hafnium oxide (HfO2) in Pca21, no. 29, oxygen divacancy, charge +1, spin 1/2, on the O site with 3 Hf at a mean 2.10 Å and the O site with 4 Hf at a mean 2.18 Å, about C1 symmetry, nucleus: Hf with 6 O at 2.04 to 2.22 Å, 6.5 Å from the atom with the most spin by DD-PBE0 on HSE06 geometries (remark: hardly checked against measurements for such a metal; the electron may be partly the host's own; the orbital term is left out, and may be large; the isotropic part lacks core polarization) → ¹⁷⁷Hf isotropic hyperfine parameter a_iso 47.4 MHz, ¹⁷⁷Hf dipolar HFC A_dip (A∥ = A_iso + 2A_dip) 5.39 MHz